- Nb₂Au₃(110) surface [I4/mmm], 4.1 Å film: HSE06 work function 4.33 eV
- TiCu₂(100) surface [Cmcm], 11.8 Å film: PBEsol work function 4.93 eV
- IrCo(11-20) surface [P-6m2], 4.0 Å film: HSE06 (remark: doubtful) work function 4.79 eV
- VPd3Cu2 [P4/mmm], (101) surface, 13.2 Å film: HSE06 work function 4.42 eV
- Hf₂NiGeSi, (010) thin film, about 8 Å thick (on the ordered crystal's own axes): HSE06 (remark: doubtful: this k-mesh is coarse for a metal) work function 4.41 eV
- BaIrRhCu(11-20) surface [R3m], 6.5 Å film: r²SCAN (remark: doubtful) work function 3.39 eV
- PdCuAl₂(110) surface [Fm-3m], 12.7 Å film: mTASK work function 4.48 eV
- AuSb(100) surface [Pnma], 12.3 Å film: r²SCAN work function 4.39 eV
- RhSn2 [I4/mcm], (101) surface, 6.4 Å film: rev-vdW-DF2 work function 4.49 eV
- FeCoNi, (001) thin film, about 11 Å thick (on the ordered crystal's own axes), with Mn for the outermost Fe: HISS (remark: doubtful: the cells may be in different spin or electronic states, so their differences needn't come from the stated change) work function 3.64 eV
- NbMo2SSe5, neutral S-on-Se antisite (site 2 of 5) in a sheet, 27-atom cell: HSE06 work function 5.68 eV
- AuZn₂Ga, (110) thin film, about 7 Å thick, with Hf for the outermost Au: r²SCAN work function 3.68 eV
- Ti₂VSi₂Ge(010) surface [Cmmm], 8.6 Å film: r²SCAN work function 3.82 eV
- MgLaY, (100) thin film, about 8 Å thick, with Cd for the outermost Mg: PBEsol work function 3.17 eV
- CaFAt, Na substituting for Ca in a sheet, 1 in 8: GAM (remark: doubtful) work function 5.59 eV
- SrNi₄P₂, (001) thin film, about 9 Å thick (on the ordered crystal's own axes), with Ba for the outermost Sr: LDA work function 2.98 eV
- BaAgF₆(010) surface [C2/m], 7.7 Å film: r²SCAN work function 7.98 eV
- Heusler-type trimanganese silicide(110) surface, 7.9 Å film: PBEsol work function 4.86 eV
- WPt2 [Immm], (010) surface, 3.9 Å film: r2SCAN+SOC work function 5.41 eV
- Hf₃Ta₂S₂Se₈ [Cm], 2D form, 2 layers: rVV10 work function 5.33 eV
- Co₃Ni(100) surface [I4/mmm], 7.0 Å film: r²SCAN work function 4.52 eV
- Zr₂Ti₂N₃(001) surface [C2/m], 5.1 Å film: HSE06 work function 3.78 eV
- Pd₄Te(001) surface [P-42₁c], 11.5 Å film: r2SCAN+SOC work function 4.70 eV
- Mg3TaPd4 [P4/mmm], (110) surface, 6.2 Å film: r²SCAN work function 4.13 eV
- TiCuAl(11-20) surface [P-6m2], 4.2 Å film: HSE06 work function 4.26 eV
- FeCo₄(101) surface [I4/m], 7.6 Å film: r2SCAN+rVV10 work function 4.39 eV
- Sc₂Rh₆B(111) surface [Fm-3m], 9.1 Å film: r²SCAN work function 4.57 eV
- Ca₂AlF₈(100) surface [C2/m], 4.4 Å film: mBEEF work function 7.31 eV
- LaPdGe₂Si(100) surface [I4mm], 11.1 Å film: r²SCAN work function 3.91 eV
- TaAsTe(100) surface [Immm], 5.4 Å film: r²SCAN work function 4.59 eV
- CaAu₂In₂, (100) thin film, about 9 Å thick (on the ordered crystal's own axes), with Sn for the outermost In: WC work function 3.94 eV
- CaIr4Si2 [P42/mnm], (001) surface, 9.6 Å film: HSE06 work function 4.66 eV